When GdSr<sub>2</sub>O<sub>4</sub>(100) surface [Pbam] (9.2 Å thick film) is calculated with r2SCAN meta-GGA, the highest spin magnetic moment among all atomic sites is 6.800 μB.
When NdO<sub>2</sub> [C2/m] is calculated with r2SCAN meta-GGA, the highest spin magnetic moment among all atomic sites is 2.679 μB.
When AgV<sub>2</sub>O<sub>6</sub>(100) surface [P-1] (10.4 Å thick film) is calculated with HISS, the highest spin magnetic moment among all atomic sites is 0.603 μB.
We ran r2SCAN meta-GGA on a tungsten-on-silicon substitution (site 4 of 5) in 15R-SiC [R3m] (1/35 substitution) (remark: doubtful) and found that its highest spin magnetic moment among all atomic sites is 0.901 μB.
We ran r2SCAN meta-GGA on Al<sub>2</sub>MnV(110) surface [F-43m] (16.6 Å thick film) (remark: doubtful) and found that its highest spin magnetic moment among all atomic sites is 3.377 μB.
We ran HISS on In<sub>2</sub>Co(100) surface [Fddd] (6.4 Å thick film) and found that its highest spin magnetic moment among all atomic sites is 1.909 μB.
When PrSF [P4/nmm] is calculated with HSE06 hybrid DFT, the highest spin magnetic moment among all atomic sites is 1.904 μB.
We ran TASK on a rhenium-on-silicon substitution in SiO<sub>2</sub> [P6<sub>3</sub>22] (25% Re doping) (remark: doubtful: differences from other cells or methods may come from unequal k-meshes, smearings or other settings) and found that its highest spin magnetic moment among all atomic sites is 0.852 μB.
When CuGd<sub>3</sub>O<sub>6</sub>(110) surface [P-1] (8.8 Å thick film) is calculated with HISS, the highest spin magnetic moment among all atomic sites is 6.916 μB.
We ran DFT (PBEsol) on FeNaK<sub>2</sub>O<sub>3</sub> [Cmme] and found that its highest spin magnetic moment among all atomic sites is 3.352 μB.
When Ce2Br5 [P21/m] is calculated with HISS, the highest spin magnetic moment among all atomic sites is 1.158 μB.
We ran DFT (PBEsol) on MnHfO<sub>4</sub>(010) surface [P2/c] (10.3 Å thick film) (remark: not the ground state) and found that its highest spin magnetic moment among all atomic sites is 2.425 μB.
We ran r2SCAN meta-GGA on FeBi2SnO6 [P21/c] and found that its highest spin magnetic moment among all atomic sites is 3.527 μB.
When HfFe<sub>2</sub>F<sub>8</sub>(110) surface [I-42m] (7.0 Å thick film) is calculated with SOGGA, the highest spin magnetic moment among all atomic sites is 3.675 μB.
We ran DFT (PBEsol) on a zirconium-on-copper substitution in delafossite GaCuO<sub>2</sub> [R-3m] (7.69% Zr doping) (remark: doubtful: differences from other cells or methods may come from unequal k-meshes, smearings or other settings) and found that its highest spin magnetic moment among all atomic sites is 0.274 μB.
We ran HSE12s on a molybdenum-on-vanadium substitution (site 1 of 2) in tavorite-type LiPVO<sub>4</sub>F (25% Mo doping) (remark: doubtful: differences from other cells or methods may come from unequal k-meshes, smearings or other settings) and found that its highest spin magnetic moment among all atomic sites is 1.994 μB.